| formula | space group | case | method | remark | ionization potential [eV] |
|---|---|---|---|---|---|
| WSSe | P-3m1 | sheet, 3 layers | PBE | doubtful | 5.17 |